Q: What does DFT (LDA) give for a sheet of SnGeSb4Te8 (C2/m) (2 layers)?
A: The electron affinity is 4.27 eV.